Crystal & Case & Functional & Remark & Result \\
\hline
crystalline Hf3AlC4/amorphous HfO2 interface, with 7 interfacial O atoms per nm² & - & r2SCAN & a learned potential made the glass; this method failed its lab check & effective metal work function 3.756 eV \\
monolayer h-BN on Ir(100) & - & r2SCAN+rVV10 with HSE06 band edges & - & n-type SBH 3.705 eV; p-type SBH 1.916 eV \\
crystalline AlNb/amorphous ZrO2 interface, with 4.5 interfacial O atoms per nm² & - & r2SCAN & a learned potential made the glass; this method failed its lab check & effective metal work function 3.724 eV \\
amorphous Ti0.8Nb0.2O2.1/GaN & - & r2SCAN with hybrid band edges & a learned potential made the glass & barrier height for holes going from GaN to Ti0.8Nb0.2O2.1 0.821 eV \\
Pnma YF3(101)/P-3m1 La2O3(0001) interface & - & r2SCAN+rVV10 & - & interface separation energy 1.25 J m⁻²; shortest distance across the interface 2.14 angstrom; interface dipole potential 0.80 eV \\
Pd(111) on top of rock salt-type MgO(110) & - & r2SCAN+rVV10 & - & interface spacing 2.18 angstrom \\
ScPd2Ga on CdZnTe2(001) & - & r2SCAN with HSE06 band edges & this method failed its lab check & n-type SBH 0.50 eV; p-type SBH 0.97 eV \\
P4mm PbTiO3(100)/R3m MoS2(0001) heterojunction & - & r2SCAN+rVV10 with HSE06 band edges & - & barrier height for holes going from PbTiO3 to MoS2 -0.21 eV; barrier height for electrons going from MoS2 to PbTiO3 1.24 eV \\
C2/m ZnV2O6(10-1)/F-43m BN(110) interface & - & r2SCAN+rVV10 & - & interface separation energy 1.09 J m⁻²; shortest distance across the interface 1.47 angstrom; interface dipole potential -0.59 eV \\
B in place of Ge at the interface of Al(001) on Ge(001) & 1.55×10¹⁴ per cm² & HSE06 & an idealized interface; the same calculation in r2SCAN failed its lab check & relative energy when substituting for Ge in the bulk-like region of Ge (main interface site = 0) 0.44 eV; substitutional impurity energy in the third atomic plane of germanium, referenced to the principal interface site 0.00 eV \\
C2/c Ta2O5(100)/Cmc21 BaZnF4(110) heterojunction & - & r2SCAN+rVV10 with HSE06 band edges & - & barrier height for holes going from Ta2O5 to BaZnF4 0.69 eV; barrier height for electrons going from BaZnF4 to Ta2O5 -1.79 eV \\
C2/m TaAs2(100)/P-3m1 La2O2S(0001) interface & - & r2SCAN+rVV10 & this method failed a lab check: work of separation & interface separation energy 1.36 J m⁻² \\
Cmcm AgCuS(010)/F-43m GaP(110) interface & - & r2SCAN+rVV10 & - & interface separation energy 1.03 J m⁻²; shortest distance across the interface 2.21 angstrom; interface dipole potential 0.59 eV \\
TiAl(101) on top of SiC(110) (zinc blende type) & - & r2SCAN+rVV10 & - & interface spacing 1.86 angstrom \\
P4/nmm LaOBr(001)/Pm-3m NiAl(110) interface & - & r2SCAN+rVV10 & an idealized interface; this method failed its lab check & relaxed-ion interfacial 1/C 7.3 m²/F; ΔEOT (relaxed ions) 2.5 angstrom \\
P63/mmc Tc(10-11)/Fd-3m MgAl2O4(111) interface & - & r2SCAN+rVV10 & - & shortest distance across the interface 2.14 angstrom; interface dipole potential 3.74 eV \\
amorphous Hf0.6Ga0.4O1.8/Si & - & dielectric-dependent PBE0 & a learned potential made the glass; this method failed its lab check & computed energy gap of the insulator 5.776 eV \\
CoAl(110) on OsB2(110) (ruthenium diboride structure) & - & r2SCAN+rVV10 & - & work of interfacial separation per unit area 4.06 J m⁻²; adhesion energy Wad (capped at twice the metal's surface energy) 4.06 J m⁻²; contact angle 59 deg; interface spacing 1.63 angstrom \\
K(110) on MgO(110) (rock salt structure) & - & r2SCAN+rVV10 with HSE06 band edges & - & n-type SBH 2.57 eV \\
I-4 BPO4(100)/P-4m2 Ga2AsP(112) [zincblende (110)] interface & - & r2SCAN+rVV10 & - & interface separation energy 0.14 J m⁻²; shortest distance across the interface 3.08 angstrom; interface dipole potential -0.11 eV \\
Ir(100)/single-layer WSSe (S side down) & - & r2SCAN+rVV10 with HSE06 band edges & this method failed a lab check: a barrier's change between two contacts, against spectra & n-type SBH 0.803 eV; p-type SBH 1.127 eV \\
Cl as an interstitial at the interface of TiN(111) on 4H-SiC(0001) & 3.05×10¹⁴ per cm² & r2SCAN & the contact is strongly strained; a lone dopant may differ; an idealized interface; this method failed its lab check on Si and Ge & E_interface − E_bulk(4H-SiC) of the dopant -1.81 eV; energy to transfer the dopant from the TiN interior to the interface -0.79 eV; ΔE_part (4H-SiC → TiN) -1.02 eV \\
Fm-3m Pd(111)/P63/mmc Sr(0001) interface & - & r2SCAN+rVV10 & - & interface separation energy 2.97 J m⁻²; shortest distance across the interface 2.61 angstrom; work function of Pd minus that of Sr 2.47 eV \\
P3121 Se(10-10)/P4/nmm NdOBr(001) interface & - & r2SCAN+rVV10 & - & interface separation energy 0.19 J m⁻²; shortest distance across the interface 3.48 angstrom; interface dipole potential -0.02 eV \\
P3221 SiO2(01-11)/Fm-3m Mg2Sn(110) interface & - & r2SCAN+rVV10 & - & interface separation energy 1.45 J m⁻²; shortest distance across the interface 1.97 angstrom; interface dipole potential -0.17 eV \\
fluorine interstitial at the interface between SiO2 and the Si0.5Ge0.5(001) substrate & 1.62×10¹⁴ per cm² & r2SCAN & another sort of site lies lower; a lone dopant may differ; an idealized interface; this method failed its lab check & energy to transfer the dopant from the Si0.5Ge0.5 interior to the interface -1.67 eV \\
NbN on AlGaN2(000-1) & - & r2SCAN with HSE06 band edges & this method failed its lab check & n-type SBH 1.89 eV; p-type SBH 2.29 eV \\
P-4m2 HgCdTe2(100) [zincblende (110)] on P21/c SrNb2O6(010) & - & r2SCAN+rVV10 & - & interface separation energy 0.39 J m⁻²; shortest distance across the interface 2.35 angstrom; interface dipole potential 0.49 eV \\
F-43m BeSe(110)/I-42d CuAlS2(110) interface, fit 2 & - & r2SCAN+rVV10 & - & interface separation work (W_sep) 0.23 J m⁻²; minimum film–substrate interatomic distance 2.13 angstrom; interface dipole energy -0.15 eV \\
Bi(0001) on Ti-ended PbTiO3(100) (tetragonal perovskite structure) & - & r2SCAN+rVV10 & this method failed a lab check: a work of adhesion's change between two substrates & work of interfacial separation per unit area 0.42 J m⁻²; adhesion energy Wad (capped at twice the metal's surface energy) 0.42 J m⁻² \\
Pd2Ga/AlGaSb2(110) metal-semiconductor junction & - & r2SCAN & - & interfacial energy σ 0.48 J m⁻² \\
P63/mmc YSF(0001)/P-3m1 TiS2(0001) interface & - & r2SCAN+rVV10 & - & interface separation energy 0.20 J m⁻²; shortest distance across the interface 2.82 angstrom; interface dipole potential 1.20 eV \\